DFT results

* Ta4Fe3 (space group P6/mmm), ion: Ta, by: vacancy, directions: 1: a learned potential (on structures that it relaxed and DFT didn't) diffusion barrier of tantalum vacancies along the easiest route, computed with a machine-learning force field (MLFF) 1.14 eV